First-principles data

Formula, Symmetry, Case, Method, Formation energy [eV]
MgVGe, P4/nmm, "neutral Ge interstitial, 24-atom cell, from the pure elements", r²SCAN+D3(BJ), 2.61